DFT results

zinc-blende Si₀.₅Ge₀.₅ (space group F4̄3m), Wᵢ, an ordered alloy, charge +1, spin 1/2, about C3v symmetry, nucleus: Ge with 4 Si at 2.40 to 2.52 Å and 1 W at 2.79 Å, 2.79 Å from the atom with the most spin, mean of 3 alike
functional: DD-PBE0 on HSE06 geometries
remark: sensitive to the k-mesh
Voronoi atomic spin population ρ: 0.058 electrons

monoclinic hafnia, Oᵢ-Sn_Hf, charge -1, spin 1/2, about C1 symmetry, nucleus: Hf with 8 O at 2.05 to 2.33 Å, 2.18 Å from the atom with the most spin
functional: DD-PBE0 on HSE06 geometries
remark: this charge is never the stable one
Voronoi atomic spin population ρ: -0.012 electrons

β-silicon carbide, Mo_Si, 3C polytype, charge 0, spin 1, about Td symmetry, nucleus: Si with 4 C at 1.88 to 1.89 Å, 6.17 Å from the atom with the most spin, mean of 12 alike
functional: HSE06
Voronoi atomic spin population ρ: 0.001 electrons

rutile germania, Cd_Ge, charge -1, spin 1/2, about D2h symmetry, nucleus: Cd with 6 O at 2.07 to 2.11 Å, part of the defect and with the most spin
functional: DD-PBE0 on HSE06 geometries
Voronoi atomic spin population ρ: 0.194 electrons

diamond cubic Si (space group Fd-3m), C on Si's site next to Te on Si's site, charge +1, spin 1/2, about C3v symmetry, nucleus: Si with 4 Si at 2.35 to 2.36 Å, 8.29 Å from the atom with the most spin, mean of 3 alike
functional: HSE06
remark: sensitive to the k-mesh
Voronoi atomic spin population ρ: 0.004 electrons
s-orbital spin population in the atom's PAW sphere: 0.001 electrons
p-projected spin magnetization within the atom's PAW sphere: 0.001 electrons

theta-aluminum oxide, Hf_Al-F_O, charge -1, spin 1/2, on the O site with 3 Al at a mean 1.83 Å and the Al site with 6 O at a mean 1.93 Å, about C1 symmetry, nucleus: Hf with 5 O at 2.07 to 2.38 Å and 1 F at 2.20 Å, part of the defect and with the most spin
functional: PBEsol on HSE06 geometries
Voronoi atomic spin population ρ: 0.410 electrons

baddeleyite (zirconium dioxide), Te_O, charge -1, spin 1/2, on the O site with 3 Zr at a mean 2.09 Å, about C1 symmetry, nucleus: Te with 4 Zr at 2.60 to 2.93 Å and 5 O at 2.71 to 2.99 Å, part of the defect, 2.6 Å from the atom with the most spin
functional: HSE06
Voronoi atomic spin population ρ: 0.009 electrons
s-orbital spin population in the atom's PAW sphere: -0.001 electrons
p-projected spin magnetization within the atom's PAW sphere: -0.007 electrons
Nd↑ − Nd↓ in the atom's PAW sphere: 0.007 electrons

hafnium orthosilicate (space group I4₁/amd), Si_Hf-La_Hf, charge -2, spin 1/2, about C1 symmetry, nucleus: La with 8 O at 2.29 to 2.46 Å, part of the defect, 3.29 Å from the atom with the most spin
functional: HSE06
Voronoi atomic spin population ρ: 0.002 electrons
atomic f spin population ρf (PAW sphere): 0.001 electrons